DFT results

Calculations on Ta incorporated on the C sublattice (TaC) in 4H-SiC (4H, C k site, +1 charge state, off-center Ta) with PBEsol (partly with r²SCAN force constants) + T-matrix (remark: not checked against measurements; the defect's scattering is probably a little low; a weak resonance can come from the cell's size; from a small supercell, whose images affect the defect strongly) yield a resonant frequency of phonon–defect scattering of 3.3 THz.

Calculations on Y at a substitutional site (YC) in C (Fd3̄m, #227) (net charge -1 e) with HSE06 (partly with r²SCAN force constants) + T-matrix (remark: not checked against measurements; from a small supercell, whose images affect the defect strongly) yield a resonant frequency of phonon–defect scattering of 3.6 THz.